Simulation summary

With r2SCAN meta-GGA, we obtain for Pr(SO4)(OH) (space group P21/c) (at 300 K) a heat capacity weighted anharmonic linewidth percent of frequency of 2.0.

With r2SCAN meta-GGA, we obtain for IrIn6Ge2 (space group P-62m) a field gradient Vzz (Ir) of 7.84 ×10²¹ V/m², a field gradient's asymmetry (Ir) of 0.00, a quadrupole coupling size (Ir) of 155 MHz and a highest NQR line (Ir) of 77.3 MHz.